Computed values

* the reaction Ru(EtCp)* + O* → Ru* + cyclo[C(CH2CH3)(O)CHCHCHCH]* on Ru(10-15): optB88-vdW//rev-vdW-DF2 (remark: this method puts whole depositions too far uphill) ΔE of reaction with adsorbates at infinite separation 1.76 eV
* clean (110) facet of Mo, reaction MoO2Cl2 → MoO2Cl* + Cl* at a full inhibitor layer of methanesulfonic acid (bound by MeSO3H → CH3SO3* + ½ H2; 5.9 per nm²), slab cell with a surface area of 1.54 nm²: rev-vdW-DF2//r2SCAN+rVV10 (remark: not checked against measurements; includes a rearrangement of the surface; the inhibitors move aside, over an unknown barrier) reaction energy from the separated reactants to the adsorbed products 0.27 eV